DFT results

RbPdPu2S4 (space group Cmcm) by DFT-r2SCAN => avg. Bader vol. (Rb) 25.9 Å³, avg. Bader vol. (Pd) 19.5 Å³, avg. Bader vol. (Pu) 20.3 Å³, avg. Bader vol. (S) 27.8 Å³
Ba2Sr3Ga5Sn (space group P-6m2) by DFT-r2SCAN => avg. Bader vol. (Ba) 30.9 Å³, avg. Bader vol. (Sr) 21.3 Å³, avg. Bader vol. (Ga) 26.6 Å³, avg. Bader vol. (Sn) 59.3 Å³
ordered MgIn0.5Al0.5 (space group Pmmm) by DFT-r2SCAN => avg. Bader vol. (Mg) 7.4 Å³, avg. Bader vol. (In) 35.7 Å³, avg. Bader vol. (Al) 32.4 Å³
BaRh4Sb12 (space group Im-3) by r²SCAN+rVV10 => avg. Bader vol. (Ba) 25.4 Å³, avg. Bader vol. (Rh) 19.7 Å³, avg. Bader vol. (Sb) 25.7 Å³